Computed values

| formula | symmetry | system | functional | single-atom (Einstein) wavenumber (stiffest axis, with all other atoms held) [cm-1] |
|---|---|---|---|---|
| 4H-SiC | P63mc | S on C's site next to Ti on Si's site, 4H polytype, charge +1, Cs but nearly C3v symmetry, atom: the defect's S, with 3 Si and 1 Ti as neighbours | PBEsol at r2SCAN's lattice | 390 |